A Ga atom (bonded to 5 O at 1.88 to 2.04 Å) in amorphous indium gallium zinc oxide with an atomic ratio of In:Ga:Zn = 2:3:1 (defect-free quenched configuration #5) was studied in HSE06 on r2SCAN geometries (remark: such values missed their lab check; a learned potential made the glass), where its quadrupole coupling C_Q of ⁷¹Ga equals 24.7 MHz. Within LAK on r2SCAN geometries, a Ga atom (bonded to 4 O; 3.31 Å from the defect) at an O vacancy holding one H (charge +1; as H on metal; the missing O was bonded to 3 Ga; nearest metals Ga at 1.7 Å, Ga at 2.1 Å, Ga at 2.3 Å, Ga at 3.3 Å and Ga at 3.3 Å) in am-Ga2O3 (remark: such values missed their lab check; a learned potential made the glass) is found to have a quadrupole coupling C_Q of ⁷¹Ga of -16.5 MHz. Within r2SCAN, a Ga atom (bonded to 5 O; to 6 O without the defect; 2.77 Å from the defect) at an O vacancy holding two H (charge +2; as one H on metal and a hydroxyl; the missing O was bonded to 3 Ga; nearest metals Ga at 1.9 Å, Ga at 1.9 Å, Ga at 3.1 Å, Ga at 3.8 Å and Ga at 3.9 Å) in amorphous indium gallium oxide with an atomic In:Ga ratio of 1:5 (remark: such values missed their lab check; a learned potential made the glass) is found to have a quadrupole coupling C_Q of ⁷¹Ga of -15.5 MHz and a field-gradient asymmetry η of 0.12.